## AlB2-type MgB2 (P6/mmm), (10-11) surface, 6.3 Å film
optB86b-vdW results
work function Φ: 3.9 eV